formula	case	functional	EA [eV]
Sb$_2$S$_3$	2D form, ε$_{xx}$ = +4.8%, other strain components zero, x ∥ shortest lattice vector	DFT-PBE	5.6